Calculated properties

| Compound | Space group | System | Functional | Remark | E_form [eV per atom] |
|---|---|---|---|---|---|
| CdCo2O4 | Pmmn | - | r²SCAN | - | -1.32 |
| RbCu4Te3 | #123 | - | r²SCAN | - | -0.33 |
| Ge7SeTe6 | #146 | - | PET-MAD-S 1.6 (machine-learned potential) | - | -0.05 |
| Ga4Te2SeS | #156 | - | PBE+D3 | doubtful: it includes the strain energy of another functional's geometry | -0.47 |
| Ba3GaPO7 | #186 | - | r²SCAN | - | -2.84 |
| BaCaV2O6 | #123 | spins ferromagnetic | PBE | - | -2.69 |
| MoAsF | #187 | - | PBE+D3(BJ) | - | -0.56 |
| Mg5S4Te | I4/m | - | LDA | - | -1.32 |
| Y2Sc2AlN5 | #8 | - | revPBE | doubtful: it includes the strain energy of another functional's geometry | -1.62 |
| Ti4FeS8 | F-43m | - | PBEsol | - | -1.24 |
| HfVS4 | Pc | - | PBEsol | - | -1.10 |
| schafarzikite-type MnSb2O4 | - | - | PBE+U | - | -1.85 |
| Co2ZrPt2 | #139 | - | PBEsol | - | -0.32 |
| V2ZrTi2N5 | #8 | - | r²SCAN | doubtful: it includes the strain energy of another functional's geometry | -1.60 |
| TaNbO5 | #26 | - | LDA | - | -3.02 |
| GaCdInO4 | #160 | - | r²SCAN | - | -1.72 |